According to r2SCAN+rVV10 with HSE06 band edges, the TiS₃(101̄) (P2₁/m)/Rb₂S(110) (Fm3̄m) heterojunction has a ΔEv (TiS₃ relative to Rb₂S) of 0.157 eV and a ΔEc (TiS₃ relative to Rb₂S) of -1.72 eV.
According to r2SCAN+rVV10, Ag₃PS₄(110) (Pmn2₁) deposited on RbYS₂(101̄1) (R3̄m) has an ideal work of separation of 0.449 J/m², a minimum atom–atom distance between film and substrate of 2.41 Å and an interface dipole (ID) of 1.90 eV.
At the r2SCAN+rVV10 level, Co₂Si(101) (Pnma) deposited on RbLaS₂(0001) (R3̄m) shows a minimum atom–atom distance between film and substrate of 3.20 Å and an interface dipole (ID) of 2.42 eV.
According to r2SCAN+rVV10 with HSE06 band edges, the Na₂Se(110) (Fm3̄m)/SrS₂(112) (I4/mcm) heterojunction has a ΔEv (Na₂Se relative to SrS₂) of -1.16 eV and a ΔEc (Na₂Se relative to SrS₂) of -0.588 eV.
According to r2SCAN+rVV10, Ama2 Sr2SnS4(010) on Fd-3m Ge(110) has an ideal work of separation of 0.916 J/m², a minimum atom–atom distance between film and substrate of 2.28 Å and an interface dipole (ID) of -1.11 eV.
According to DFT (r2SCAN), Mg₃Ga₂Se₆ (R3) has a magnetic moment of 0.00 μB/atom.
According to r2SCAN+rVV10 with HSE06 band edges, the Au(111) (Fm3̄m)/ZnGeO₃(0001) (R3̄) interface (remark: this method failed a lab check: a barrier's change between two metals on one substrate) has a Schottky barrier height for electrons of 1.90 eV and a Schottky barrier height for holes of 2.57 eV.
At the a dielectric-dependent hybrid + spin-orbit coupling level, β-AlGaO3/β-Al1.25Ga0.75O3 on β-AlIn0.25Ga0.75O3(001) shows a ΔEc (β-Al₁.₂₅Ga₀.₇₅O₃ relative to β-AlGaO₃) of 0.195 eV, a calculated Eg(β-AlGaO₃) of 6.11 eV and a calculated Eg(β-Al₁.₂₅Ga₀.₇₅O₃) of 6.40 eV.
According to r2SCAN+rVV10, I-42d AgAlTe2(101) on P6222 CrSi2(10-10), fit 2 has a minimum atom–atom distance between film and substrate of 2.59 Å.
At the r2SCAN+rVV10 with HSE06 band edges level, R-3m SrCN2(01-12) on Fd-3m Si(110), fit 2 shows a ΔEv (SrCN₂ relative to Si) of -3.15 eV and a ΔEc (SrCN₂ relative to Si) of 0.142 eV.
According to HSE06 + spin-orbit coupling, Al0.875Ga0.125Sb/AlSb on GaSb(001) has a ΔEc (AlSb relative to Al₀.₈₇₅Ga₀.₁₂₅Sb) of 0.00272 eV, a ΔEv (Al₀.₈₇₅Ga₀.₁₂₅Sb relative to AlSb) of 0.0594 eV, a calculated Eg(Al₀.₈₇₅Ga₀.₁₂₅Sb) of 1.39 eV and a calculated Eg(AlSb) of 1.46 eV.
According to HSE06 + spin-orbit coupling, the AlAs/Al0.75In0.25As heterojunction on Al0.75In0.25As(110) has a ΔEc (Al0.75In0.25As relative to AlAs) of 0.120 eV, a ΔEv (AlAs relative to Al0.75In0.25As) of -0.0926 eV, a calculated Eg(AlAs) of 1.91 eV and a calculated Eg(In₀.₂₅Al₀.₇₅As) of 1.94 eV.
At the r2SCAN+rVV10 level, ScSi(010) (Cmcm) deposited on ScPd₃(110) (Pm3̄m) shows an ideal work of separation of 3.84 J/m², a minimum atom–atom distance between film and substrate of 2.34 Å and a contact potential of -1.82 eV.
According to r2SCAN+rVV10 with HSE06 band edges, the MgGeAs₂(110) (I4̄2d)/CuInSe₂(110) (I4̄2d) heterojunction has a ΔEv (MgGeAs₂ relative to CuInSe₂) of 0.0722 eV and a ΔEc (MgGeAs₂ relative to CuInSe₂) of 0.844 eV.
At the r2SCAN+rVV10 with HSE06 band edges level, the Nb(110) (Im3̄m)/Y₂Si₂O₇(110) (C2/m) interface (remark: this method failed a lab check: a barrier's change between two metals on one substrate) shows a Schottky barrier height for electrons of 1.73 eV and a Schottky barrier height for holes of 4.89 eV.
At the r2SCAN+rVV10 level, Fm-3m LaTe(100) on Fm-3m Yb(111) shows an ideal work of separation of 1.06 J/m² and a minimum atom–atom distance between film and substrate of 3.27 Å.